Simulation summary

crystal, symmetry, system, functional, Bader charge of Mg [e], shortest Mg-Ir distance [Å], height of Mg above the outermost host atom [Å]
cubic Ir, Fm-3m, "brittle cleavage along a (111) sheet of Mg solutes occupying Ir lattice sites, 3.91 Mg atoms/nm² (1 per 4 primitive surface cells), charge-neutral supercell, cleaved between atomic layers 2.22 Å apart, Mg on the relaxed cleavage surface", r2SCAN, 1.56, 2.759, 0.47